DFT results

When an In atom (bonded to 4 O and 1 H; to 5 O without the defect; 1.86 Å from the defect) at an O vacancy holding one H (charge +1; as H on metal; the missing O was bonded to 1 In and 2 Zn; nearest metals In at 1.9 Å, Zn at 2.2 Å, Zn at 2.3 Å, Zn at 3.3 Å and In at 4.1 Å) in InGaZnO4 in a low-density amorphous state at 5.24 g/cm³ is calculated with DFT-r2SCAN (remark: such values missed their lab check, which had only other elements; a learned potential made the glass; includes a lasting rearrangement of the glass; the sign means little, as η is near 1), the ¹¹⁵In nuclear quadrupole coupling constant (C_Q) is 111 MHz and the η_Q is 0.99.